Compound, Symmetry, Case, Functional, Result
Ba3FeWN5, Pnma, -, r²SCAN, density 6.19 g/cm³; energy above competing phases 179 meV/atom; cohesive energy 5.03 eV/atom
Si3As2Se3, P-1, -, r2SCAN+rVV10, net magnetic moment 0.00 μB per atom
FeNbO2F4, Pc, -, r2SCAN+U+rVV10, theoretical least direct gap 3.17 eV
Al2BiSb, P-4m2, -, r2SCAN+rVV10, density 5.24 g/cm³; energy above competing phases 16 meV/atom; cohesive energy 3.31 eV/atom
YNi2F7, P21, -, "PET-OMat, harmonic, on a structure that the potential relaxed and DFT didn't", "lowest optical phonon at Γ (negative if imaginary) by a learned potential 31 cm⁻¹; highest phonon at Γ without the LO shift by a learned potential 515 cm⁻¹; lowest phonon among the waves that double the cell (negative if imaginary) by a learned potential 16 cm⁻¹; most imaginary phonon (negative, or 0 if there is none) by a learned potential 0 cm⁻¹; top of the phonon spectrum by a learned potential 541 cm⁻¹; mean phonon frequency by a learned potential 268 cm⁻¹"
Mg3Si4(BF4)6F16, P-3, -, G0W0@r2SCAN, "theoretical excess of the least direct gap over the band gap by G0W0, before the exciton 0.03 eV"
Hf3O, R-3c, (10-10) slab, GGA-PBEsol, surface energy 2.18 J/m²
Zr2Ag9As5, P21/m, no spin, r2SCAN+rVV10, volume 18.1 Å³ per atom